{"compound": "Ru2LaGeSi", "space_group": "I4mm", "system": "+2.25% biaxial (001) strain at constant perpendicular cell length", "method": "HLE17", "mean density of states in a window of roughly ±0.2 eV centred on EF [states/eV per atom]": 0.565}
{"compound": "SnHf2SSe5", "space_group": "P3m1", "system": "(0001)-plane biaxial strain: +1%", "method": "LDA", "conduction-band effective mass [mₑ]": 0.42}
{"compound": "Ni5InCu4Bi2 intermetallic", "space_group": "Cm", "method": "PBEsol", "E_form [eV/atom]": 0.1}
{"compound": "Sn6SSe2Te3", "space_group": "C2/m", "method": "r2SCAN", "average volume per atom [Å^3/atom]": 29}
{"compound": "KBaHgSb (potassium barium mercury antimonide)", "space_group": "P-43m", "method": "PBEsol", "computed min. direct gap [eV]": 1.016}
{"compound": "Tl2PdBr4Cl2", "space_group": "I4/mmm", "method": "PBEsol", "E_form [eV/atom]": -0.7}
{"compound": "Ti4Mg3 intermetallic", "space_group": "I4/mmm", "method": "GAM", "average volume per atom [Å^3/atom]": 19}
{"compound": "In2TaNbO8 (indium tantalum niobium oxide)", "space_group": "P2", "system": "(010)-plane biaxial strain: -1.2%", "method": "PBEsol", "lattice parameter a [Å]": 4.787, "cell length b [Å]": 5.878, "lattice parameter c [Å]": 5.097, "theoretical density [g/cm^3]": 7.313, "mean nearest-neighbor separation [Å]": 1.955, "shortest Ta nearest-neighbour distance [Å]": 1.899}
{"compound": "La3B2C2N2", "space_group": "C2/m", "system": "+1% biaxial strain in the (100) plane", "method": "HSE06", "mean density of states in a window of roughly ±0.2 eV centred on EF [states/eV per atom]": 0.178}
{"compound": "Sc3AuGa3Ge2 (scandium gold gallium germanide)", "space_group": "P-62m", "method": "vdW-DF-cx", "mean density of states in a window of roughly ±0.2 eV centred on EF [states/eV per atom]": 0.536}
{"compound": "AgZnTe2 (silver zinc telluride)", "space_group": "Amm2", "method": "PET-OMAD-S (machine-learned potential)", "E_form [eV/atom]": -0.1}
{"compound": "Ta3W3Cr2 intermetallic", "space_group": "Immm", "method": "HSE06", "computed energy band gap [eV]": 0.0}